Simulation summary

Crystal, Symmetry, System, Functional, Electronic density of states near the Fermi level (within about 0.4 eV) [states/eV per atom]
Ca6O8Ta, "I4/mmm, #139", "point defect F_O (6-fold site), 1 of 16 replaced", LDA, 0.320